First-principles data

- Ir2WV (No. 123), neutral Ir-on-vanadium antisite defect, pure-element reservoirs, 32-atom supercell: optB88-vdW (remark: doubtful: it includes the strain energy of another functional's geometry) E_form 0.35 eV
- β-molybdenum diboride, Cl replacing B (site 2 of 2), substitution level 1/16: OFR2 density of states within about 0.4 eV of the Fermi energy 0.290 states/eV per atom